Simulation summary

formula  theory  remark  log10 of the rate constant in cm³ molecule⁻¹ s⁻¹ (100 °C, high-pressure limit)  log10 of the rate constant in cm³ molecule⁻¹ s⁻¹ (200 °C, high-pressure limit)  log10 of the rate constant in cm³ molecule⁻¹ s⁻¹ (300 °C, high-pressure limit)  log10 of the rate constant in cm³ molecule⁻¹ s⁻¹ (400 °C, high-pressure limit)
vapor-phase conversion of PtCl₂(CO)₂ into PtH(CH₃O)Cl₂(CO)₂ via CH₃OH oxidative addition  transition-state theory with Eckart tunneling on PBE0-D3(BJ)//ωB97X-D3(BJ)  the same calculation in ωB97M-V missed its lab check on rates; may be far slower at low pressure  -50.4  -42.9  -37.9  -34.3